According to PBEsol ΔSCF on r²SCAN+rVV10 geometries, a Cl atom (in Cl3Zr; bonded to Zr, and to Hf of the surface; one of 2 alike) of the adsorbed product of the step ZrCl4 → ZrCl3* + Cl* on bare monoclinic HfO2(-111) (coverage 0.76 per nm²) (remark: not checked against measurements; the product may have lower forms) has a core-level Cl 2p3/2 binding-energy shift (relative to Cl bonded to Zr in gaseous ZrCl4) of -1.55 eV.